Simulation summary

We ran PBEsol on orthorhombic Re1 Ru2 Y2 (#71) and found that its lowest optical phonon at the zone centre (negative if imaginary) is 105.1 cm⁻¹.
We ran PET-OMAD-S (machine-learned potential) on orthorhombic Hg1 Se2 Zn1 (#26) and found that its lowest optical phonon at the zone centre (negative if imaginary) is 21.21 cm⁻¹.
We ran r2SCAN on trigonal Mg4 Pb1 (#164) and found that its lowest optical phonon at the zone centre (negative if imaginary) is 43.46 cm⁻¹.
When trigonal Al2 C2 Cr3 Hf1 (#156) is calculated with PET-OMat-S (machine-learned potential), the lowest optical phonon at the zone centre (negative if imaginary) is 80.27 cm⁻¹.